second transition state in the aqueous oxidation of the Si-H bond of SiH(SiH3)2-H (a cluster model of silicon) by H2O2 with NH3, 3 further explicit waters, etchant at 1 mol/L, its parts already together, multistep oxidation; at this point: H-O forms, Si-H breaks and O-O breaks / B3LYP-D4/C-PCM / d(Si–H) for the bond to the leaving group 1.617 angstrom / modulus of the imaginary frequency ω_i 624 cm⁻¹
second transition state in the aqueous cleavage of the Si-H bond of SiH3-H by F⁻, 3 further explicit waters, etchant at 1 mol/L, associative path; at this point: Si-H breaks and H transfer / B3LYP-D4/C-PCM / d(Si–H) for the bond to the leaving group 1.996 angstrom / modulus of the imaginary frequency ω_i 619 cm⁻¹
gaseous SiH2F(NsBu2), name: (di-sec-butylamino)fluorosilane / ωB97X-D3(BJ) / Si(center)–H(ligand) distance 1.480 angstrom / Si–F distance 1.616 angstrom / Si–N distance 1.695 angstrom / smallest angle between Si–F and Si–H bonds at the same Si atom 104 deg / largest angle subtended at Si by F and H 105 deg / F–Si–N valence angle 115 deg
third intermediate in the aqueous cleavage of the Si-H bond of Si(GeH3)F2-H (a cluster model of SiGe) by F⁻, 3 further explicit waters, etchant at 1 mol/L, associative path; at this point: adduct / B3LYP-D4/C-PCM / d(Si–H) for the bond to the leaving group 1.497 angstrom / Si–O bond distance (new bond) 2.063 angstrom / bond angle between the newly attached and departing groups 85 deg